Calculated properties

an As vacancy near the interface of Al2O3 on In-terminated InAs(001) (2.0 Å into the InAs from interface 1, the upper cation-terminated (001) face of InAs against Al2O3, at a site bonded to 4 In) was studied in HISS (remark: one site in one model; a metastable level in HSE06; a nearby site is lower; a lower state of another sort isn't counted; includes a wider rearrangement of the stack; the defect moves or rebonds away from this site; not converged with the cell's size; the same calculation in HSE06 missed its lab check), where its trap energy ET − EV for the +2/+1 transition, with respect to the InAs valence band equals 0.12 eV.
Within TASK, a vacant In site near the interface of HfO₂ with In-terminated InAs(001) (3.5 Å into the InAs from interface 2, the lower cation-terminated (001) face of InAs against HfO2, at a site bonded to 4 As) (remark: one site in one model; a nearby site is lower; a lower state of another sort isn't counted; not converged with the cell's size; the same calculation in HSE06 missed its lab check) is found to have a trap energy ET − EV for the -1/-3 transition, with respect to the InAs valence band of 0.47 eV.